Q: What does rigid-ion Morse (force field) give for ZrGeO4 (space group Cmmm)?
A: The Debye characteristic temperature from elastic data is 725.8 K.

Q: What does DFT (LDA) give for CdSe (space group Fm-3m)?
A: The DOS within ~0.4 eV of EF is 0.320 states/eV per atom.

Q: What does DFT (r2SCAN) give for orthorhombic NbGeO₄ (space group Cmmm) (SL with (m, n) = (1, 1))?
A: The ρ_calc is 6.018 g/cc, the average nearest-neighbour interatomic distance is 1.914 Å, the a is 6.547 Å, the unit-cell parameter b is 6.658 Å, the unit-cell parameter c is 2.906 Å and the average distance from Ge to its 6 nearest neighbors is 1.905 Å.

Task: estimate the DFT (PBEsol) result for orthorhombic Ta₅V₅Ru₂ (space group Pmma) (SL with (m, n) = (2, 2)).
Answer: bulk modulus 225 GPa

Task: estimate the r²SCAN+rVV10 result for a sheet of SnAt₂.
Answer: formation energy from the elements -0.55 eV atom⁻¹

Q: What does revM06 give for α-SnS (space group Pnma)?
A: The calculated bandgap is 2.53 eV.
In experiments on it, the band gap is 1.09 eV (orthorhombic, 300 K, direct).

Q: What does PET-OMat-S (machine-learned potential) give for CoPdB2 (space group Pmc21) (1 + 1 superlattice)?
A: The formation energy from the elements is -0.10 eV atom⁻¹.

Task: estimate the DFT (PBEsol) result for tetragonal Pt₂NiGa (space group I4/mmm).
Answer: aggregate shear-wave velocity VS 2.161 km s⁻¹ and Debye characteristic temperature from elastic data 303.7 K

Task: estimate the DFT (PBEsol) result for AgAuZnGeTe4 (space group I-4) (1 + 1 superlattice).
Answer: atomic volume 29.5 Å3/atom

Task: estimate the r²SCAN+D3(BJ) result for trigonal Zr₂Sn₂S₅Se₂Te (space group P3m1) (SL with (m, n) = (2, 2)).
Answer: ρ_calc 4.839 g/cc, average nearest-neighbour interatomic distance 2.625 Å, a 3.745 Å, unit-cell parameter c 24.46 Å, average distance from Sn to its 6 nearest neighbors 2.667 Å and average distance from Zr to its 6 nearest neighbors 2.630 Å

Task: estimate the MS-PBEl result for cubic BaZrO₃ (space group Pm-3m) (remark: doubtful).
Answer: directionally averaged hole effective mass (harmonic mean) 1.276 m0

Task: estimate the DFT (PBEsol) result for hexagonal TiMoMgC (space group P6₃mc).
Answer: DOS within ~0.4 eV of EF 0.652 states/eV per atom

Task: estimate the SevenNet-l3i5 (machine-learned potential) result for monoclinic Ba₂MoWO₈ (space group P2/c) (SL with (m, n) = (2, 2)).
Answer: bulk modulus 54 GPa

Task: estimate the GLLB-SC result for rhombohedral CdZn₅Se₃S₃ (space group R3) (SL with (m, n) = (1, 1)).
Answer: directionally averaged hole effective mass (harmonic mean) 0.372 m0

Task: estimate the DFT (r2SCAN) result for V3Ni (space group Pm-3n).
Answer: calculated bandgap 0.00 eV
Measurements on it find a band gap of 0 eV (A15, a metal, no gap).

Q: What does DFT (PBEsol) give for tetragonal BaCo₂Ga₂ (space group I4/mmm) (remark: doubtful: the average over energy may be far from the value at the Fermi level itself, and can even change the other way)?
A: The DOS within ~0.4 eV of EF is 0.789 states/eV per atom.

Q: What does MACE-MPA-0 (machine-learned potential) give for B1 InAs?
A: The formation energy from the elements is -0.05 eV atom⁻¹.
Measurements on InAs (F-43m) find a formation enthalpy of -0.304 eV/atom (298 K).

Q: What does DFT (r2SCAN) give for monoclinic In₄SbAs₂P (space group Cm) (SL with (m, n) = (1, 1))?
A: The average distance from Sb to its 4 nearest neighbors is 2.774 Å and the average distance from P to its 4 nearest neighbors is 2.607 Å.

Task: estimate the HISS result for orthorhombic Y₄Ru₂Zn₂BC (space group Pmma) (SL with (m, n) = (2, 2)).
Answer: DOS within ~0.4 eV of EF 0.350 states/eV per atom

Task: estimate the hybrid DFT (HSE06) result for monoclinic Ca₂Mg₄Se₃S₃ (space group P2/m) (SL with (m, n) = (1, 1)).
Answer: formation energy from the elements -1.70 eV atom⁻¹

Task: estimate the DFT (PBEsol) result for KGdSe2 (space group R-3m).
Answer: ρ_calc 5.119 g/cc, average nearest-neighbour interatomic distance 2.982 Å, a 4.193 Å, unit-cell parameter c 22.64 Å and average distance from Se to its 3 nearest neighbors 2.884 Å

Task: estimate the DFT (LDA) result for tetragonal ZrNbAl (space group P4/nmm).
Answer: reflectance (589 nm) 50.88 %, real part of the complex refractive index at 589 nm 3.403, 589 nm extinction coefficient 2.885, real part of the complex refractive index at 193 nm 1.637 and 193 nm extinction coefficient 1.865

Task: estimate the DFT (r2SCAN) result for L12 TiPd₃ (remark: doubtful: the average over energy may be far from the value at the Fermi level itself, and can even change the other way).
Answer: DOS within ~0.4 eV of EF 0.808 states/eV per atom

Task: estimate the MACE-MPA-0 (machine-learned potential) result for rhombohedral Cu₃Ni₃Li₂ (space group R-3m) (SL with (m, n) = (1, 1)).
Answer: formation energy from the elements -0.01 eV atom⁻¹

Task: estimate the rSCAN result for tetragonal PdNi₃Ge₂ (space group P4mm) (remark: doubtful: it includes the strain energy of another functional's geometry).
Answer: formation energy from the elements -0.33 eV atom⁻¹

Q: What does DFT (PBEsol) give for Sc4BC (space group Imma) (1 + 1 superlattice)?
A: The calculated bandgap is 0.00 eV.

Q: What does DFT (r2SCAN) give for tetragonal Hf₂CuPd (space group P4mm) (SL with (m, n) = (1, 1))?
A: The atomic volume is 17.4 Å3/atom.

Q: What does DFT (PBEsol) give for trigonal Co₂PdNi₃ (space group P3m1)?
A: The DOS within ~0.4 eV of EF is 1.290 states/eV per atom, the spin polarization around the Fermi energy is -65.72 % and the largest atomic spin magnetic moment is 1.768 Bohr magnetons.

Task: estimate the PET-OMat-S (machine-learned potential) result for trigonal HfZrNi₂Au₂Al₂ (space group P-3m1) (SL with (m, n) = (2, 2)).
Answer: bulk modulus 140 GPa

Q: What does DFT (LDA) give for WC-type MoN (space group P-6m2)?
A: The DOS within ~0.4 eV of EF is 0.526 states/eV per atom.

Task: estimate the r²SCAN+rVV10 result for MnPtSe4 (space group C2/m).
Answer: formation energy from the elements -0.54 eV atom⁻¹

Q: What does rVV10 give for monoclinic HfLi₂Au₂Hg (space group Cm)?
A: The DOS within ~0.4 eV of EF is 0.399 states/eV per atom.